Computed values

Formula	Symmetry	System	Method	Maximum site-projected spin moment [Bohr magnetons]
manganese tin selenide Mn$_{2}$SnSe$_{4}$	I$\bar{4}$2m	constrained to the Mn$_{2}$GeSe$_{4}$ lattice	DFT-LDA	4.203
OsS$_{2}$Br$_{12}$	C2/m	-	DFT-LDA	1.257